Computed values

We ran PBEsol on a substitutional Nb impurity at the Hf site in Ba₃ScHf₂O₉ (space group #164) (substitution level 1/4) and found that its N(E) within ~0.4 eV of E_F is 0.491 states/eV per atom. We ran optB88-vdW on Li substituting for Ga (4-fold site) in Sr2Ni4Ga3Sn (space group C222) (1 in 9) and found that its N(E) within ~0.4 eV of E_F is 0.608 states/eV per atom. When a substitutional Au impurity at the Co site (4-fold site) in Ti₄Co₇Ge₆ (space group #229) (substitution level 1/14) is calculated with HSE12, the N(E) within ~0.4 eV of E_F is 0.342 states/eV per atom. When Nb₅Te₄ (space group #87) is calculated with HSE12, the N(E) within ~0.4 eV of E_F is 0.389 states/eV per atom. We ran PBEsol on Ge substituting for Si in Sc6SiS5 (space group C2/m) (1 in 4) and found that its N(E) within ~0.4 eV of E_F is 0.429 states/eV per atom. We ran PBEsol on a substitutional Fe impurity at the Mn site (next to 1 Ag, 5 Mn and 8 Pd) in Mn₄Pd₅Ag (space group #123) (doped with 25% iron) (remark: not the ground state) and found that its N(E) within ~0.4 eV of E_F is 0.635 states/eV per atom, its spin polarisation of the electronic states near the Fermi level is -46.54 %, its cell spin magnetic moment is 16.56 μ_B and its maximum spin magnetic moment on a single atom is 3.894 μ_B. We ran PBEsol on a neutral Sc-on-Ba antisite (site 2 of 2) in Ba3ScBi2O9 (space group P-3m1) (30-atom cell) and found that its N(E) within ~0.4 eV of E_F is 0.061 states/eV per atom. When the neutral Ni vacancy (next to 4 Fe, 4 Ni and 4 Pt) in Fe₂Pt₂PdNi₃ (space group #99) (supercell size: 32 atoms) is calculated with SOGGA, the N(E) within ~0.4 eV of E_F is 0.982 states/eV per atom, the spin polarisation of the electronic states near the Fermi level is -54.83 %, the cell spin magnetic moment is 35.95 μ_B and the maximum spin magnetic moment on a single atom is 3.099 μ_B. We ran HSE12s on Al2Fe25 (space group I4/mmm) (middle pair) and found that its N(E) within ~0.4 eV of E_F is 0.444 states/eV per atom, its spin polarisation of the electronic states near the Fermi level is -55.85 %, its cell spin magnetic moment is 75.53 μ_B and its maximum spin magnetic moment on a single atom is 3.324 μ_B. We ran HSE06 on a neutral C-on-N antisite defect (site 1 of 3) in Ta₄WC₂N₃ (space group #8) (supercell size: 30 atoms) and found that its N(E) within ~0.4 eV of E_F is 0.308 states/eV per atom. When a substitutional N impurity at the B site in Hf₄BC₃ (space group #221) (substitution level 1/4) is calculated with r²SCAN, the N(E) within ~0.4 eV of E_F is 0.202 states/eV per atom. When a substitutional Bi impurity at the Zr site (8-fold site) in Mn5Si3-type Zr₅Si₃ (doped with 10% bismuth) is calculated with HSE06, the N(E) within ~0.4 eV of E_F is 0.501 states/eV per atom. When a neutral Te-on-Mo antisite defect (site 3 of 3) in TaMo₃Se₄Te₄ (space group #8) (supercell size: 24 atoms) is calculated with rVV10, the N(E) within ~0.4 eV of E_F is 0.271 states/eV per atom. When NiCu2Zn3 (space group P4/mmm) is calculated with r²SCAN, the N(E) within ~0.4 eV of E_F is 0.327 states/eV per atom. When Ru₃Co₄Rh (space group #25) is calculated with PBEsol, the N(E) within ~0.4 eV of E_F is 1.230 states/eV per atom, the spin polarisation of the electronic states near the Fermi level is -2.65 %, the maximum spin magnetic moment on a single atom is 1.495 μ_B and the enthalpy of mixing ΔH_mix from the Pmm2 end members Ru₃Rh₅ and Ru₃Co₅ is 7.495 meV per atom. When Sc₂AgCd (space group #51) is calculated with r²SCAN, the N(E) within ~0.4 eV of E_F is 0.840 states/eV per atom.